Computed values

Within DFT (PBE), AgCuCl₂ in No. 156 (+2.4% biaxial strain in the (0001) plane) (remark: doubtful) is found to have a lowest optical phonon at the zone centre (negative if imaginary) of 21.05 cm⁻¹.